Simulation summary

We ran rSCAN on cubic F3InV [Pm-3m] and found that its maximum local spin moment is 2.583 μB.

When Ta2NbRu [P4/mmm] (-1.5% biaxial strain in the (100) plane) is calculated with PET-OMAD-S (machine-learned potential), the frequency of the lowest Γ-point optical mode (negative values denote imaginary frequencies) is 116.9 1/cm.

We ran MACE-MPA-0 (machine-learned potential) on tetragonal Ag3AuNi2 [P4/mmm] and found that its VRH shear modulus G is 36.77 GPa, its E_VRH is 99.33 GPa, its single-crystal elastic constant C11 is 181.0 GPa, its single-crystal elastic constant C12 is 64.71 GPa, its single-crystal elastic constant C13 is 96.20 GPa and its single-crystal elastic constant C33 is 125.9 GPa.

When orthorhombic Al2Ga3InSb6 [Pmm2] is calculated with PBEsol, the VRH shear modulus G is 28.29 GPa, the E_VRH is 71.58 GPa, the Voigt-Reuss-Hill Poisson ratio ν_VRH is 0.265, the empirically predicted hardness HV is 4.272 GPa and the longitudinal sound velocity vl (polycrystalline) is 4.140 km/s.

We ran PBEsol on trigonal As2K2PbSn [P3m1] (remark: doubtful) and found that its average high-frequency dielectric constant is 11.80 and its polarization-averaged long-wavelength refractive index is 3.435.

When rhombohedral Bi2CaO6Zr [R3] (at 3 GPa) is calculated with r2SCAN, the frequency of the lowest Γ-point optical mode (negative values denote imaginary frequencies) is 76.98 1/cm, the average high-frequency dielectric constant is 5.251, the polarization-averaged long-wavelength refractive index is 2.291 and the optical birefringence (extraordinary minus ordinary) is -0.074.

When ScHfAg4 [P4/mmm] is calculated with HSE06, the calculated band gap is 0.0 eV.

We ran rVV10 on rhombohedral CoI3 [R-3] (at 3 GPa) and found that its mean atomic volume is 29 Å³/atom.

When TiVC [Cmmm] is calculated with PET-MAD-S 1.6 (machine-learned potential) (remark: without LO-TO splitting), the top zone-centre optical mode is 689 1/cm.

When tetragonal O4PtSi [I4_1md] is calculated with SevenNet-l3i5 (machine-learned potential) (remark: doubtful: the cell is unstable against strain in DFT), the single-crystal elastic constant C11 is 430.7 GPa, the single-crystal elastic constant C12 is 37.68 GPa, the single-crystal elastic constant C13 is 163.2 GPa, the single-crystal elastic constant C33 is 586.5 GPa and the single-crystal elastic constant C44 is 126.3 GPa.

We ran HSE06 on monoclinic AgAu2Sn [Pm] and found that its electronic density of states near the Fermi level (within about 0.2 eV) is 0.278 states/eV per atom and its average band velocity magnitude at EF is 10.44 10⁵ m/s.

We ran PBEsol on hexagonal Cu6GePd [P-6m2] and found that its bulk modulus is 164 GPa.

When monoclinic Al2As2GaInSb2 [Cm] is calculated with HSE06, the mean nearest-neighbour (NN) distance of antimony for a coordination number of 4 is 2.673 Å and the mean nearest-neighbour (NN) distance of arsenic for a coordination number of 4 is 2.550 Å.

We ran GFN1-xTB (tight binding) on rhombohedral Pb5Se4Te [R-3m] (at 6 GPa) and found that its frequency of the lowest Γ-point optical mode (negative values denote imaginary frequencies) is 32.35 1/cm.

When SnHfO3 [R3m] (-4.5% biaxial strain in the (0001) plane) is calculated with r2SCAN (remark: without LO-TO splitting), the top zone-centre optical mode is 683 1/cm.

We ran r2SCAN+D3(BJ) on monoclinic AsSi (remark: without LO-TO splitting) and found that its top zone-centre optical mode is 524 1/cm.

We ran MACE-MPA-0 (machine-learned potential) on cubic AuO6Sr2Y [Fm-3m] and found that its formation energy from the elements is -2.2 eV atom⁻¹.

When hexagonal HfN6Ta5 [P-6m2] (on the lattice of HfZr5N6) is calculated with r2SCAN+SOC, the electronic density of states near the Fermi level (within about 0.4 eV) is 0.281 states/eV per atom.

When rhombohedral GeMg2O6Sn [R3] is calculated with r2SCAN+D3(BJ), the average high-frequency dielectric constant is 3.494, the polarization-averaged long-wavelength refractive index is 1.869 and the optical birefringence (extraordinary minus ordinary) is -0.092.

When orthorhombic GeSi5 [Imm2] (-2.25% uniaxial strain along [010]) is calculated with r2SCAN, the E_strain is 5.734 meV atom⁻¹ and the longitudinal stress in uniaxial tension (+) or compression (−) is -3.997 GPa.

We ran N12 on tetragonal P3Y2Zr [I4/mmm] and found that its mean atomic volume is 20 Å³/atom.

We ran HSE12 on Pd9Cd2In [P-3m1] and found that its electronic density of states near the Fermi level (within about 0.4 eV) is 0.520 states/eV per atom and its mixing enthalpy with respect to Pm-3m Pd3In and Pm-3m Pd3Cd is -1.257 meV atom⁻¹.

When EuCa2Zn2 [Cmmm] is calculated with PBEsol, the mean atomic volume is 29 Å³/atom.

We ran HSE06 on Ti3PtN [Pmmm] and found that its calculated band gap is 0.0 eV.

We ran PET-OMat-S (machine-learned potential) on rhombohedral CSnTi2 [R3m] (on the lattice of Ti2GaC) (remark: without LO-TO splitting) and found that its top zone-centre optical mode is 668 1/cm.

When rhombohedral As3GaIn6P4 [R3m] is calculated with HSE06, the calculated direct band gap is 0.777 eV.

We ran LAK on orthorhombic PdSi [Cmcm] and found that its electronic density of states near the Fermi level (within about 0.2 eV) is 0.255 states/eV per atom and its average band velocity magnitude at EF is 5.720 10⁵ m/s.

We ran r2SCAN on orthorhombic GeNi2Sc2 [Immm] and found that its mean atomic volume is 16 Å³/atom.

When GdFe2Si2 [I4/mmm] is calculated with SevenNet-l3i5 (machine-learned potential), the frequency of the lowest Γ-point optical mode (negative values denote imaginary frequencies) is 109.8 1/cm.

When YCuSe2 [C2/m] is calculated with AK13, the average high-frequency dielectric constant is 7.516 and the polarization-averaged long-wavelength refractive index is 2.742.

When tetragonal Al3As2P [I-4m2] (at 1 GPa) is calculated with vdW-DF3-opt1, the mean atomic volume is 22 Å³/atom.

We ran WC on MgZn3Se3Te [P3m1] (+1% biaxial strain in the (11-20) plane) and found that its mean atomic volume is 25 Å³/atom.